When mobile electrons in Cd(H2PO3)2·H2O (P-1) is calculated with HSE06+SOC, the thermopower S with 1e+18 carriers/cm³ at 900 K is -706 μV/K, the thermopower S with 1e+19 carriers/cm³ at 900 K is -508 μV/K, the thermopower S with 1e+20 carriers/cm³ at 900 K is -309 μV/K and the thermopower S with 1e+21 carriers/cm³ at 900 K is -112 μV/K.
When p-type conduction in Ca(PF6)F (P-1) is calculated with HSE06+SOC (remark: The holes are so heavy that they may hop rather than move in bands, which the calculation assumes), the thermopower S with 1e+18 carriers/cm³ at 900 K is 880 μV/K, the thermopower S with 1e+19 carriers/cm³ at 900 K is 681 μV/K, the thermopower S with 1e+20 carriers/cm³ at 900 K is 483 μV/K and the thermopower S with 1e+21 carriers/cm³ at 900 K is 283 μV/K.
When mobile electrons in AlWO4 (C2/m) is calculated with r2SCAN+U+SOC, the thermopower S with 1e+18 carriers/cm³ at 900 K is -822 μV/K, the thermopower S with 1e+19 carriers/cm³ at 900 K is -623 μV/K, the thermopower S with 1e+20 carriers/cm³ at 900 K is -425 μV/K and the thermopower S with 1e+21 carriers/cm³ at 900 K is -226 μV/K.
We ran HSE06+SOC on p-type conduction in BaSn2S3 (P2_1/m) and found that its thermopower S with 1e+18 carriers/cm³ at 900 K is 597 μV/K, its thermopower S with 1e+19 carriers/cm³ at 900 K is 399 μV/K, its thermopower S with 1e+20 carriers/cm³ at 900 K is 207 μV/K and its thermopower S with 1e+21 carriers/cm³ at 900 K is 50 μV/K.
We ran HSE06+SOC on p-type conduction in W2Se3S (P-6m2) and found that its thermopower S with 1e+18 carriers/cm³ at 900 K is 236 μV/K, its thermopower S with 1e+19 carriers/cm³ at 900 K is 430 μV/K, its thermopower S with 1e+20 carriers/cm³ at 900 K is 246 μV/K and its thermopower S with 1e+21 carriers/cm³ at 900 K is 84 μV/K.
When mobile electrons in Al8C3N4 (R-3m) is calculated with HSE06+SOC, the thermopower S with 1e+18 carriers/cm³ at 900 K is -16 μV/K, the thermopower S with 1e+19 carriers/cm³ at 900 K is -16 μV/K, the thermopower S with 1e+20 carriers/cm³ at 900 K is -17 μV/K and the thermopower S with 1e+21 carriers/cm³ at 900 K is -27 μV/K.
When p-type conduction in anti-Ruddlesden-Popper Ba4Sb2O (I4/mmm) is calculated with HSE06+SOC, the thermopower S with 1e+18 carriers/cm³ at 900 K is 541 μV/K, the thermopower S with 1e+19 carriers/cm³ at 900 K is 363 μV/K, the thermopower S with 1e+20 carriers/cm³ at 900 K is 183 μV/K and the thermopower S with 1e+21 carriers/cm³ at 900 K is 79 μV/K.
We ran HSE06+SOC on p-type conduction in Ca2CuZn2P3 (P6_3/mmc) and found that its thermopower S with 1e+18 carriers/cm³ at 900 K is 403 μV/K, its thermopower S with 1e+19 carriers/cm³ at 900 K is 389 μV/K and its thermopower S with 1e+20 carriers/cm³ at 900 K is 199 μV/K.
When p-type conduction in Li6O(PO4)Br (F-43m) is calculated with HSE06+SOC (remark: The holes are so heavy that they may hop rather than move in bands, which the calculation assumes), the thermopower S with 1e+18 carriers/cm³ at 900 K is 922 μV/K, the thermopower S with 1e+19 carriers/cm³ at 900 K is 724 μV/K, the thermopower S with 1e+20 carriers/cm³ at 900 K is 526 μV/K and the thermopower S with 1e+21 carriers/cm³ at 900 K is 327 μV/K.
We ran HSE06+SOC on mobile electrons in AgInW2O8 (P2/c) and found that its thermopower S with 1e+18 carriers/cm³ at 900 K is -815 μV/K, its thermopower S with 1e+19 carriers/cm³ at 900 K is -616 μV/K, its thermopower S with 1e+20 carriers/cm³ at 900 K is -418 μV/K and its thermopower S with 1e+21 carriers/cm³ at 900 K is -218 μV/K.
We ran r2SCAN+SOC on p-type conduction in arsenopyrite-type FeAsSe (remark: The undoped crystal's own electrons and holes change the coefficient by 10 μV/K or more up to 10¹⁹ per cm³ at 600 K and up to 10²⁰ at 900 K, and the second set's often at heavier doping and lower temperature too. Those values, of which some even have their sign reversed, hang on the gap, and on giving electrons and holes the same relaxation time. r2SCAN usually makes a gap too narrow) and found that its thermopower S with 1e+18 carriers/cm³ at 900 K is -84 μV/K, its thermopower S with 1e+19 carriers/cm³ at 900 K is -28 μV/K, its thermopower S with 1e+20 carriers/cm³ at 900 K is 296 μV/K and its thermopower S with 1e+21 carriers/cm³ at 900 K is 233 μV/K.
We ran HSE06+SOC on p-type conduction in Mg3Hf2TiN6 (C2/m) and found that its thermopower S with 1e+18 carriers/cm³ at 900 K is 718 μV/K, its thermopower S with 1e+19 carriers/cm³ at 900 K is 520 μV/K, its thermopower S with 1e+20 carriers/cm³ at 900 K is 329 μV/K and its thermopower S with 1e+21 carriers/cm³ at 900 K is 162 μV/K.
We ran r2SCAN+SOC on mobile electrons in ScGaAl2O6 (C2/c) and found that its thermopower S with 1e+18 carriers/cm³ at 900 K is -690 μV/K, its thermopower S with 1e+19 carriers/cm³ at 900 K is -493 μV/K, its thermopower S with 1e+20 carriers/cm³ at 900 K is -309 μV/K and its thermopower S with 1e+21 carriers/cm³ at 900 K is -170 μV/K.
When p-type conduction in BaAl2Te4 (P4/nbm) is calculated with r2SCAN+SOC, the thermopower S with 1e+18 carriers/cm³ at 900 K is 682 μV/K, the thermopower S with 1e+19 carriers/cm³ at 900 K is 484 μV/K, the thermopower S with 1e+20 carriers/cm³ at 900 K is 288 μV/K and the thermopower S with 1e+21 carriers/cm³ at 900 K is 102 μV/K.
We ran r2SCAN+SOC on electrons in delafossite CuGaO2 (R-3m) and found that its thermopower S with 1e+18 carriers/cm³ at 900 K is -543 μV/K, its thermopower S with 1e+19 carriers/cm³ at 900 K is -352 μV/K and its thermopower S with 1e+20 carriers/cm³ at 900 K is -168 μV/K.
We ran HSE06+SOC on electrons in monoclinic GaAlO3 (C2/m) and found that its thermopower S with 1e+18 carriers/cm³ at 900 K is -502 μV/K, its thermopower S with 1e+19 carriers/cm³ at 900 K is -306 μV/K and its thermopower S with 1e+20 carriers/cm³ at 900 K is -131 μV/K.
We ran r2SCAN+SOC on mobile electrons in AgSc(CO3)2 (C2/c) and found that its thermopower S with 1e+18 carriers/cm³ at 900 K is -787 μV/K, its thermopower S with 1e+19 carriers/cm³ at 900 K is -588 μV/K, its thermopower S with 1e+20 carriers/cm³ at 900 K is -390 μV/K and its thermopower S with 1e+21 carriers/cm³ at 900 K is -195 μV/K.
When electrons in SrGaF5 (C2/c) is calculated with HSE06+SOC, the thermopower S with 1e+18 carriers/cm³ at 900 K is -562 μV/K, the thermopower S with 1e+19 carriers/cm³ at 900 K is -365 μV/K and the thermopower S with 1e+20 carriers/cm³ at 900 K is -179 μV/K.
We ran HSE06+SOC on mobile electrons in BaTiO3 (P2_1/m) and found that its thermopower S with 1e+18 carriers/cm³ at 900 K is -673 μV/K, its thermopower S with 1e+19 carriers/cm³ at 900 K is -476 μV/K, its thermopower S with 1e+20 carriers/cm³ at 900 K is -289 μV/K and its thermopower S with 1e+21 carriers/cm³ at 900 K is -142 μV/K.
When mobile electrons in BGO (Bi4Ge3O12) is calculated with r2SCAN+SOC, the thermopower S with 1e+18 carriers/cm³ at 900 K is -760 μV/K, the thermopower S with 1e+19 carriers/cm³ at 900 K is -562 μV/K, the thermopower S with 1e+20 carriers/cm³ at 900 K is -363 μV/K and the thermopower S with 1e+21 carriers/cm³ at 900 K is -165 μV/K.
When p-type conduction in Bi3InO6 (R-3) is calculated with r2SCAN+SOC, the thermopower S with 1e+18 carriers/cm³ at 900 K is 818 μV/K, the thermopower S with 1e+19 carriers/cm³ at 900 K is 620 μV/K, the thermopower S with 1e+20 carriers/cm³ at 900 K is 421 μV/K and the thermopower S with 1e+21 carriers/cm³ at 900 K is 223 μV/K.
We ran HSE06+SOC on mobile electrons in PtS2 (R-3m) and found that its thermopower S with 1e+18 carriers/cm³ at 900 K is -749 μV/K, its thermopower S with 1e+19 carriers/cm³ at 900 K is -551 μV/K, its thermopower S with 1e+20 carriers/cm³ at 900 K is -357 μV/K and its thermopower S with 1e+21 carriers/cm³ at 900 K is -186 μV/K.
We ran r2SCAN+SOC on mobile electrons in Be2SnGeAs4 (I-4) (remark: The undoped crystal's own electrons and holes change the coefficient by 10 μV/K or more up to 10¹⁸ per cm³ at 900 K, and the second set's often at heavier doping and lower temperature too. Those values hang on the gap, and on giving electrons and holes the same relaxation time. r2SCAN usually makes a gap too narrow. HSE06 gives these bands a gap of 1.19 eV) and found that its thermopower S with 1e+18 carriers/cm³ at 900 K is -501 μV/K, its thermopower S with 1e+19 carriers/cm³ at 900 K is -444 μV/K, its thermopower S with 1e+20 carriers/cm³ at 900 K is -258 μV/K and its thermopower S with 1e+21 carriers/cm³ at 900 K is -124 μV/K.
We ran HSE06+SOC on mobile electrons in RbMo3Se3 (P6_3/m) and found that its thermopower S with 1e+18 carriers/cm³ at 900 K is -4 μV/K, its thermopower S with 1e+19 carriers/cm³ at 900 K is -4 μV/K, its thermopower S with 1e+20 carriers/cm³ at 900 K is -2 μV/K and its thermopower S with 1e+21 carriers/cm³ at 900 K is -35 μV/K.